DFT results

Crystal  Space group  Case  Functional  Remark  Calculated band gap [eV]
CaLa2ZrO6  P21/c  (010) surface, 9.0 Å film  DFT-r2SCAN  -  3.74
LaY3Bi2AsTe  No. 12  -  DFT-HSE06  -  0.00
BeNaAgSiSe4  I-4  -  evGW0@r2SCAN  -  3.02
CsSnBiI4Br2  Cc  -  DFT (LDA)  -  2.28
Zr4Mn  I4/m  (101) surface, 8.9 Å film  DFT-HSE06  -  0.00
K3VO4  I-42m  -  DFT-HSE06  -  5.13
IrCo3Ni  Cm  -  DFT-HSE06  -  0.00
Zr3ZnN (zirconium zinc nitride)  No. 63  (110) slab, 9.5 Å thick layer  HSEsol  -  0.00
Ir-Ru compound IrRu8  No. 12  -  DFT-PBEsol  -  0.00
Mo-Ru compound Mo2Ru5  No. 166  (10-11) slab, 9.3 Å thick layer  EV93  -  0.00
Cd4HgS4Te  No. 8  -  DFT-PBEsol  doubtful: the gap is so narrow that the bands may be crossed or inverted  0.10
Zr-In compound Zr2In  No. 12  (001) slab, 6.9 Å thick layer  DFT-HSE06  -  0.00